1. CrLiC$_2$O$_6$ (R32): DFT-LDA (remark: doubtful: it includes the strain energy of another functional's geometry) heat of formation -1.83 eV per atom
2. InAlO3 (C2/m), on the lattice of GaAlO3: DFT (PBEsol) mean distance to the closest neighbouring atom 1.779 angstrom, average of the 6 shortest interatomic distances from the In site 2.080 angstrom
3. Sn (P6$_3$/mmc): SevenNet-0 (machine-learned potential) lowest zone-center optical phonon frequency (negative if imaginary) 26.75 1/cm
4. Sb2SeTe2, sheet, -1% biaxial strain in its plane: DFT (PBE) (remark: doubtful) electron affinity χ 4.62 eV